DFT results

KB2H7 (space group Imm2) by DD-r2SCANH => calculated band gap 9.92 eV
copper cobalt fluoride CuCoF3 (space group R-3c, no. 167) by r2SCAN+U => magnetic moment 0.00 μB per atom